First-principles data

the barium copper scandium oxide Ba₂CuScO₄ in P4/mmm, tetragonal was studied in r2SCAN+U, where its Γ_4ph/Γ_total of heat-carrying phonons at 300 K (r2SCAN+U, BTE) equals 12.6 %.